Formula & Symmetry & Case & Theory & Remark & Result \\
\hline
Al7As4GaP4 & P1 & neutral P vacancy (VP) (site 4 of 4), 32-atom cell, from the pure elements & MACE-MPA-0 (machine-learned potential) & - & formation energy 3.25 eV \\
D03 AlCu3 & - & Si on the Al site (SiAl), 1 in 8 & DFT (PBEsol) & - & density of electronic states g(E) within roughly 0.4 eV on either side of the Fermi level 0.273 states/eV per atom \\
Al3AsGa3P5 & P2 & neutral As-on-P antisite (AsP) (site 3 of 3), 24-atom cell, from the pure elements & AM05 & doubtful: it includes the strain energy of another functional's geometry & formation energy 0.26 eV \\
Al6Co5Ir (010) surface & Cmmm & 12.1 Å film & hybrid DFT (HSE06) & - & E_vac − EF 4.76 eV \\
tetragonal PtS & - & Mo on the Pt site (MoPt), 12.5% Mo & DFT (r2SCAN) & doubtful: the moment doesn't fit the electron count, so bands are partly filled on this k-mesh & calculated energy of the lowest unoccupied state relative to the highest occupied state 0.000 eV \\
Al5CuIr4 & P4/mmm & Au on the Cu site (AuCu), 1 in 4 & DFT (PBEsol) & - & substitution energy E_sub 0.06 eV \\
HfSe6TiZr & P312 & - & r2SCAN+D3(BJ) & - & formation energy from the elements -1.47 eV per atom \\
Pd4RuTi3 & P4/mmm & neutral Ti-on-Ru antisite (TiRu), 32-atom cell, from the pure elements & DFT (r2SCAN) & - & formation energy 1.53 eV \\
Sc3ZrO & Pm-3m & neutral Sc interstitial, 35-atom cell & DFT (PBEsol) & - & density of electronic states g(E) within roughly 0.4 eV on either side of the Fermi level 1.056 states/eV per atom \\
LaMg8Sb6 & R-3 & As on the Sb site (AsSb), 1 in 12 & r2SCAN+SOC & doubtful: it includes the strain energy of another functional's geometry & substitution energy E_sub -0.49 eV \\
Ti4MoIr5 & P4/mmm & (110) surface, 8.1 Å film & hybrid DFT (HSE06) & doubtful: it includes the strain energy of another functional's geometry & γ_surf 2.64 J m-2 \\
GaGeSb & R-3m & neutral Ga-on-Sb antisite, 24-atom cell, from the pure elements & SOGGA & doubtful: it includes the strain energy of another functional's geometry & formation energy 0.82 eV \\